Simulation summary

Compound	Case	Method	V/N$_{cation}$ at the transition state [Å^3]	Theoretical VBM–CBM gap (at the transition state) [eV]
polar Pca2₁ Hf$_{0.5}$Zr$_{0.5}$O$_{2}$ containing Ca on 6.25% of cation sites together with compensating O-site vacancies on 3.12% of O sites	(001) film at 0% biaxial strain, one quasi-random Hf15Zr15Ca2O62 cell, uniform polarization reversal through the tetragonal structure	r2SCAN+rVV10	33.81	4.2